First-principles data

HISS predicts that oxygen vacancy in amorphous InGaZnO4 (cooling rate 3 K/ps) (168-atom sample no. 2) (remark: a learned potential made the glass; not checked against measurements) has an E_C − ε(+2/0) with each charge state at its lowest-energy site of -0.08 eV.